Simulation summary

compound & space group & method & result \\
\hline
tetragonal Cl$_8$PuU & No. 82 & r2SCAN+U & atomic volume 25.9 Å³/atom \\
rhombohedral AuPt & No. 160 & DFT-r2SCAN & formation enthalpy 0.03 eV per atom \\
monoclinic potassium tetrafluoroargentate(III) & No. 12 & AFQMC on cohesion (against r2SCAN) & ΔE$_{coh}$ (AFQMC − DFT) -0.18 eV per atom \\
Rb2Mn3Cl8 & P-3m1 & r2SCAN+rVV10 & maximum atomic magnetic moment μ$_{max}$ 4.37 μ_B; μ_0M_s 0.00 T; ferromagnetic stabilization energy relative to the lowest competing magnetic order -55 meV per magnetic atom \\